Simulation summary

Calculations on KAlMo2O8 in P-3m1 (at 1.5 GPa) with DFT (PBE) yield a volume per atom of 15.8 Å3/atom.

With DFT (PBEsol), we obtain for ZnCd4MgS6 in P3m1, trigonal (biaxially strained by -1.2% in the (10-10) plane) an effective mass of electrons of 0.16 m_0.

Calculations on AgAu2Zr5Hf in Fmm2, orthorhombic (biaxially strained by +1.5% in the (001) plane) with MACE-MPA-0 (machine-learned potential) yield a volume per atom of 21.2 Å3/atom.

Calculations on HfCl4 in P2/c (-2% uniaxial strain along [001]) with HSE06@PBE yield a computed direct gap Eg,dir of 5.511 eV.

With DFT (PBE), we obtain for TiRuO4 in Cmmm (-1.5% biaxial strain in the (100) plane) a unit-cell parameter a of 6.580 angstrom, a length of lattice vector b of 6.562 angstrom, a cell length c of 2.924 angstrom, a ρ of 5.602 g/cm3, a mean NN distance of 1.957 angstrom and a minimum first-shell coordination distance d_min of O of 1.949 angstrom.

With DFT (PBEsol), we obtain for SiGe5 in I-4m2 a volume per atom of 22.2 Å3/atom.

Calculations on Co5Ir in Amm2, orthorhombic (P = 3 GPa) with DFT (PBE) yield a unit-cell parameter a of 4.076 angstrom, a length of lattice vector b of 2.567 angstrom, a cell length c of 13.10 angstrom, a ρ of 11.80 g/cm3, a mean NN distance of 2.477 angstrom and a minimum first-shell coordination distance d_min of Ir of 2.524 angstrom.

With Stillinger-Weber (force field), we obtain for a freestanding sheet of WS2 (remark: without LO-TO splitting) a maximum zone-center phonon frequency (no LO-TO splitting) of 486 cm⁻¹.

Calculations on W3O5Se4 in Amm2, orthorhombic (P = 0.5 GPa) with rev-vdW-DF2 yield a volume per atom of 22.0 Å3/atom.

With DFT (PBEsol), we obtain for SnCuAg2 in P2_1/m, monoclinic a minimum first-shell coordination distance d_min of Ag of 2.710 angstrom and a longest Ag–neighbour distance in the first coordination sphere of 3.196 angstrom.

Calculations on Cu2SnS3 in Cm (Imm2 order) with HSE06 hybrid DFT yield a computed E_gap of 0.52 eV.

Calculations on Ba3Ti2ZrO9 in Cmmm with WC yield a heat of formation of -3.50 eV atom⁻¹.

Calculations on BiPb in P4/mmm, tetragonal (ε_biax = -3% in the (110) plane, all other strains zero) with DFT (PBE) (remark: doubtful: the k-mesh, or the interpolation on it, may be too coarse) yield a mean NN distance of 3.482 angstrom, a minimum first-shell coordination distance d_min of Pb of 3.482 angstrom and a longest Pb–neighbour distance in the first coordination sphere of 3.541 angstrom.

Calculations on NiCeSrO4 in I4mm, tetragonal with revTPSS yield a total magnetic moment per atom of 0.26 μB/atom.

Calculations on ordered Ta0.25Nb0.75N in C2, monoclinic (C2 chemical order, 44% hetero-pairs) with LDA (VWN) (remark: doubtful: it includes the strain energy of another functional's geometry) yield an energy per atom referenced to the C2-ordered phase with 50% unlike pairs of -0.721 meV/atom.

Calculations on ordered PbS0.5Te0.5 in Pm, monoclinic with DFT (PBE) yield a volume per atom of 33.2 Å3/atom.

Calculations on CoFePd2 in Pmm2, orthorhombic with PET-OMat-S (machine-learned potential) yield a lowest q = 0 optical phonon frequency ν_opt (minus sign if imaginary) of 99.45 cm⁻¹.

Calculations on CrMoW2N4 in P-3m1, trigonal (+0.75% strain applied along the [11-20] axis) with r2SCAN meta-GGA (remark: doubtful) yield an electronic density of states near the Fermi level (within about 0.2 eV) of 0.423 states/eV per atom.

With DFT (PBE), we obtain for HfTa2Nb2Si5 in R3m a volume per atom of 17.5 Å3/atom.

Calculations on NiSi2 in I4/mmm, tetragonal with WC (remark: doubtful: it includes the strain energy of another functional's geometry) yield an energy relative to the fluorite phase of 387.0 meV/atom.

With DFT (PBE), we obtain for MoVTaSi6 in P2, monoclinic a unit-cell parameter a of 4.677 angstrom, a length of lattice vector b of 6.497 angstrom, a cell length c of 4.686 angstrom, a ρ of 6.650 g/cm3, a mean NN distance of 2.523 angstrom and an interaxial angle β in the conventional cell of 119.5 deg.

Calculations on ordered SnS0.25Se0.75 in Cc, monoclinic with rVV10 (remark: doubtful: the k-mesh, or the interpolation on it, may be too coarse) yield a heat of formation of -0.54 eV atom⁻¹.

Calculations on Al2GaBN4 in Pmm2, orthorhombic with DFT (PBEsol) yield a heat of formation of -1.03 eV atom⁻¹.

Calculations on a sheet of TaSnS4 (+1.5% uniaxial strain in its plane, at right angles to a shortest lattice vector, other dimensions held) with DFT-LDA yield an electronic density of states near the Fermi level (within about 0.2 eV) of 0.420 states/eV per atom, an E_strained − E_unstrained of 2.210 meV/atom and a 2D uniaxial stress σ (positive in tension) of 1.109 N/m.

Calculations on Ni2Pd in P-3m1, trigonal with DFT-LDA yield a total magnetic moment per atom of 0.55 μB/atom.

Calculations on a freestanding sheet of MoSSe (-1.5% in-plane biaxial strain) with r2SCAN meta-GGA yield a lowest q = 0 optical phonon frequency ν_opt (minus sign if imaginary) of 135.5 cm⁻¹.

Calculations on Ti2SrBaO6 in I4mm, tetragonal ([100], [001] shear strain component = +1.8%) with DFT (PBEsol) (remark: doubtful: the cells may differ in a second way, such as a distortion that only some of them made, so their differences needn't come from the stated change) yield an effective mass of electrons of 0.64 m_0.

Calculations on BVCGe in R3m, rhombohedral with PBE+D3(BJ) yield a heat of formation of 0.13 eV atom⁻¹.

Calculations on In2SbBi in P4mm, tetragonal (P = 1.5 GPa) with PBE+D3(BJ) yield a density of states at the Fermi level of 0.297 states/eV per atom.

Calculations on Sn2GeSeTe2 in P3m1, trigonal (biaxially strained by +0.5% in the (0001) plane) with DFT-LDA yield a volume per atom of 27.7 Å3/atom.

Calculations on sidorenkite (MnNa3CPO7) with mBJ yield a computed E_gap of 4.85 eV.

With PET-OMat-S (machine-learned potential), we obtain for TaTi in P-3m1, trigonal a heat of formation of 0.14 eV atom⁻¹.